Simulation summary

With r2SCAN+rVV10 shifted to the HSE06 gap, we obtain for C$_{14}$H$_{13}$NO$_6$Zn [P-1] a refractive index at long wavelengths of 1.80, an electronic permittivity of 3.22, a refractive index at 589 nm of 1.85, a birefringence at long wavelengths of 0.416, a birefringence at 589 nm of 0.486 and a Abbe number of 18. With r2SCAN+rVV10, we obtain for Ba7I2Br12 [P-6] a bulk modulus of 30 GPa.